- Sr2YTaO6 (C2/m): DFT (r2SCAN) electron mass (along b) 0.50 m_e, electron mass (at 3° from c) 0.62 m_e, electron mass (at 3° from the normal to the bc plane) 4.8 m_e